Simulation summary

Task: estimate the DFT (r2SCAN) result for interstitial N at the coincidence interface of Si-terminated CoSi2(111) with β-Si3N4(0001) (area per solute 0.49 nm², supercell with 4:1 surface cells, rotation angle 0°, in-plane strains in Si3N4 of -1.2% and -1.2%) (remark: not checked against measurements; an idealized interface, with no sites tried inside the Si3N4; depends on the coverage, as the cell is narrow; may not be fully relaxed; the fracture surfaces are metastable; holds only for this coverage, as the guest rebuilds the face; includes a transfer of charge that parted faces wouldn't have).
Answer: free-surface segregation energy from its most stable form, which pushes one Co off its site into an interstice, in bulk CoSi2 (negative if bound) (solute on the Si3N4 fracture surface) -0.63 eV